Crystal; Symmetry; Method; Result
monoclinic ZnIn7Ga2ON9; Cm, no. 8; Meep, on r2SCAN with the gap of HSE06; "extinction ratio of the wire-grid polariser at a wavelength of 193 nm 40.6 dB; wire grid polarizer transmission (193 nm) 27 %"
rhombohedral Mg3MoO6; R3, no. 146; r²SCAN; ΔHf -2.64 eV per atom